First-principles data

Q: What does r2SCAN (VASP, on a learned potential's structure, coarse mesh) give for Cu Σ3(110) twist GB (form 2) with S_i (site 3) + Cu vacancy (tight site)?
A: The mean segregation energy ΔE_seg per point defect is -0.98 eV.

Task: estimate the r2SCAN (VASP, on a learned potential's structure, cutoff ev: 450, mesh ang: 40) result for a Σ3(112) grain boundary in copper with oxygen segregated to interstitial site 3, in a 2-fold cell.
Answer: mean segregation energy ΔE_seg per point defect -0.88 eV

Q: What does r2SCAN (our DFT code, on a learned potential's structure, mesh ang: 32) give for a Σ5(210) grain boundary in Mo with O in hole 1 and S in hole 2 and its roomy atom taken out, in a 2-fold cell?
A: The mean segregation energy ΔE_seg per point defect is -2.05 eV.

Task: estimate the r2SCAN result for a (11-24) grain boundary in Ru, second form, with C in hole 3.
Answer: mean segregation energy ΔE_seg per point defect -1.27 eV, interfacial energy of the grain boundary 1.45 J m⁻², volume expansion per unit boundary area 0.402 Å and grain boundary specific resistivity 0.738 fΩ m²